Simulation summary

At the DFT (r2SCAN) level, a free-standing (111) slab, 3.07 nm thick, of Al3Sc (Pm-3m) (slab of 13 atomic layers, ordered F adlayer (3.5 atoms/nm²) on the top surface, 300 K, transport along [10-1], projected onto atomic spheres) shows a share of the ballistic conductance (layer 6 from the top, Al/Sc) of 8.3 %, a share of the ballistic conductance (layer 7 from the top, Al/Sc) of 7.9 %, a share of the ballistic conductance (layer 8 from the top, Al/Sc) of 7.4 %, a share of the ballistic conductance (layer 9 from the top, Al/Sc) of 7.4 %, a share of the ballistic conductance (layer 10 from the top, Al/Sc) of 6.3 % and a share of the ballistic conductance (layer 11 from the top, Al/Sc) of 6.1 %. At the DFT (r2SCAN) level, a free-standing (110) slab, 1.48 nm thick, of OsAl (Pm-3m) (7-layer slab at 300 K, current in the [001] direction, from site projections within atomic spheres) shows a share of the ballistic conductance (layer 1 from the top, Al/Os) of 16.2 %, a share of the ballistic conductance (layer 2 from the top, Al/Os) of 14.8 %, a share of the ballistic conductance (layer 3 from the top, Al/Os) of 12.5 % and a share of the ballistic conductance (layer 4 from the top, Al/Os) of 12.9 %. At the DFT (r2SCAN) level, a free-standing (111) slab, 2.99 nm thick, of HfN (Fm-3m) (23-atomic-layer slab, Hf termination on both surfaces, 300 K, current ∥ [10-1], atomic-sphere projection) (remark: a slightly lower magnetic state may exist) shows a share of the ballistic conductance (layer 7 from the top, Hf) of 5.9 %, a share of the ballistic conductance (layer 8 from the top, N) of 1.5 %, a share of the ballistic conductance (layer 9 from the top, Hf) of 6.7 %, a share of the ballistic conductance (layer 10 from the top, N) of 1.5 %, a share of the ballistic conductance (layer 11 from the top, Hf) of 6.5 % and a share of the ballistic conductance (layer 12 from the top, N) of 1.5 %. According to DFT (r2SCAN), a free-standing (100) slab, 1.83 nm thick, of Al2Sc (Fd-3m) (19 atomic planes, Al termination top and bottom, 300 K, I ∥ the less conductive in-plane <110> axis, sphere-projected) has a share of the ballistic conductance (layer 13 from the top, Al) of 1.5 %, a share of the ballistic conductance (layer 14 from the top, Sc) of 8.3 %, a share of the ballistic conductance (layer 15 from the top, Al) of 1.5 %, a share of the ballistic conductance (layer 16 from the top, Sc) of 6.7 %, a share of the ballistic conductance (layer 17 from the top, Al) of 1.3 % and a share of the ballistic conductance (layer 18 from the top, Sc) of 8.1 %. At the DFT (r2SCAN) level, a free-standing (111) slab, 1.24 nm thick, of NiSi2 (Fm-3m) (12 atomic layers thick, terminated on each side by Si 0.78 Å above the next Ni plane before relaxation, ordered top-side N adsorption at 8×10¹⁴ atoms/cm², [10-1] transport at 300 K, resolved by projection onto atom-centered spheres) (remark: the adsorbed layer is unstable against desorbing as molecules) shows a share of the ballistic conductance (layer 6 from the top, Si) of 3.3 %, a share of the ballistic conductance (layer 7 from the top, Si) of 2.9 %, a share of the ballistic conductance (layer 8 from the top, Ni) of 10.3 %, a share of the ballistic conductance (layer 9 from the top, Si) of 3.2 %, a share of the ballistic conductance (layer 10 from the top, Si) of 2.8 % and a share of the ballistic conductance (layer 11 from the top, Ni) of 19.1 %. According to DFT (r2SCAN), a free-standing 2.4 nm thick (0001) film of TaSi2 (P6222) (11 atomic layers, 300 K, current along [11-20], by projection on atomic spheres) has a share of the ballistic conductance (layer 1 from the top, Ta/Si) of 20.7 %, a share of the ballistic conductance (layer 2 from the top, Ta/Si) of 10.3 %, a share of the ballistic conductance (layer 3 from the top, Ta/Si) of 7.4 %, a share of the ballistic conductance (layer 4 from the top, Ta/Si) of 4.9 %, a share of the ballistic conductance (layer 5 from the top, Ta/Si) of 6.8 % and a share of the ballistic conductance (layer 6 from the top, Ta/Si) of 5.7 %. At the DFT (r2SCAN) level, a free-standing 3.07 nm thick (100) film of CoSi (P213) (56 atomic layers, both faces Co/Si-terminated and cut 1.32 Å above the next Co/Si layer, 300 K, current along the less conductive in-plane <100> axis, by projection on atomic spheres) (remark: magnetic here, unlike the bulk, perhaps spuriously; functionals differ widely on its moments) shows a share of the ballistic conductance (layer 13 from the top, Si) of 0.1 %, a share of the ballistic conductance (layer 14 from the top, Co) of 1.5 %, a share of the ballistic conductance (layer 15 from the top, Co) of 1.6 %, a share of the ballistic conductance (layer 16 from the top, Si) of 0.1 %, a share of the ballistic conductance (layer 17 from the top, Si) of 0.1 % and a share of the ballistic conductance (layer 18 from the top, Co) of 1.8 %. According to DFT (r2SCAN), a suspended 0.99 nm diameter [100]-oriented nanowire of TaN (Fm-3m) (longitudinal transport at 300 K, one 32-atom Ta16N16 unit per period, from projections onto atom-centered spheres) (remark: magnetic here, unlike the bulk, perhaps spuriously; functionals differ widely on its moments) has a share of the ballistic conductance (on the undercoordinated atoms) of 81.0 %. According to DFT (r2SCAN), a free-standing (111) slab, 1.12 nm thick, of RuAl (Pm-3m) (thickness 13 atomic layers, two Al-terminated surfaces, plus an ordered top-side H adlayer, areal density 6.5 at./nm², T = 300 K, I ∥ [10-1], resolved by atomic-sphere weights) has a share of the ballistic conductance (layer 3 from the top, Al) of 0.8 %. At the DFT (r2SCAN) level, a free-standing 0.75 nm thick (101) film of CuAl2 (I4/mcm) (12 atomic layers, both faces Al-terminated and cut 0.34 Å above the next Cu layer, with 4.3 O atoms/nm² adsorbed in an ordered layer on the top face, 300 K, current along [1-1-1], by projection on atomic spheres) shows a share of the ballistic conductance (layer 6 from the top, Al) of 6.0 %, a share of the ballistic conductance (layer 7 from the top, Al) of 6.0 %, a share of the ballistic conductance (layer 8 from the top, Cu) of 13.9 %, a share of the ballistic conductance (layer 9 from the top, Al) of 5.3 %, a share of the ballistic conductance (layer 10 from the top, Al) of 4.5 % and a share of the ballistic conductance (layer 11 from the top, Cu) of 13.1 %. At the DFT (r2SCAN) level, a suspended 0.92 nm diameter [110]-oriented nanowire of Pt2Si (I4/mmm) (longitudinal transport at 300 K, one 24-atom Pt16Si8 unit per period, from projections onto atom-centered spheres) (remark: gapped, so only thermal carriers conduct and the value is very unsure) shows a share of the ballistic conductance (on the undercoordinated atoms) of 63.0 %. At the DFT (r2SCAN) level, a free-standing (101) slab, 1.27 nm thick, of Os2Al3 (I4/mmm) (atomic layers: 21, termination: Al on both faces, as-cut spacing to next Al layer: 0.59 Å, temperature: 300 K, transport direction: [010], projection: atomic spheres) (remark: magnetic here, unlike the bulk, perhaps spuriously; functionals differ widely on its moments) shows a share of the ballistic conductance (layer 7 from the top, Al) of 1.2 %, a share of the ballistic conductance (layer 8 from the top, Os) of 11.2 %, a share of the ballistic conductance (layer 9 from the top, Os) of 10.3 %, a share of the ballistic conductance (layer 10 from the top, Al) of 1.2 %, a share of the ballistic conductance (layer 11 from the top, Al) of 0.4 % and a share of the ballistic conductance (layer 12 from the top, Al) of 1.2 %. According to DFT (r2SCAN), a free-standing (111) slab, 0.71 nm thick, of Ag (Fm-3m) (slab of 3 atomic layers, ordered N adlayer (6.9 atoms/nm²) on the top surface, 300 K, transport along [10-1], projected onto atomic spheres) (remark: magnetic here, unlike the bulk, perhaps spuriously; the adsorbed layer is unstable against desorbing as molecules) has a share of the ballistic conductance (on the adsorbed N) of 19.1 %, a share of the ballistic conductance (layer 1 from the top) of 22.5 %, a share of the ballistic conductance (layer 2 from the top) of 27.4 % and a share of the ballistic conductance (layer 3 from the top) of 31.0 %. At the DFT (r2SCAN) level, a free-standing (10-10) slab, 3 nm thick, of Pd2Al3 (P-3m1) (25-atomic-layer slab, Al termination on both surfaces, 300 K, current ∥ [1-210], atomic-sphere projection) shows a share of the ballistic conductance (layer 1 from the top, Al) of 1.1 %, a share of the ballistic conductance (layer 2 from the top, Al/Pd) of 4.6 %, a share of the ballistic conductance (layer 3 from the top, Al/Pd) of 5.3 %, a share of the ballistic conductance (layer 4 from the top, Al) of 0.8 %, a share of the ballistic conductance (layer 5 from the top, Al/Pd) of 5.9 % and a share of the ballistic conductance (layer 6 from the top, Al/Pd) of 6.2 %. At the DFT (r2SCAN) level, a suspended 2.15 nm diameter [110]-oriented nanowire of Ir (Fm-3m) (resolved by projection on spheres around the atoms, axial current, 300 K, 69 atoms in the 1D unit cell) shows a share of the ballistic conductance (on the undercoordinated atoms) of 45.0 %. According to DFT (r2SCAN), a suspended 1.18 nm diameter [110]-oriented nanowire of OsSi (Pm-3m) (longitudinal transport at 300 K, one 36-atom Os18Si18 unit per period, from projections onto atom-centered spheres) (remark: magnetic here, unlike the bulk, perhaps spuriously; functionals differ widely on its moments; its moments gain little, and may vanish with more k-points) has a share of the ballistic conductance (on the undercoordinated atoms) of 84.0 %.